HSE06 at r2SCAN's lattice predicts that B on Si's site next to Cl on C's site in 4H-SiC in P63mc (4H polytype, charge -1, C1 symmetry) has an average distance between the defect B atom and 3 neighboring C atoms of 1.648 angstrom.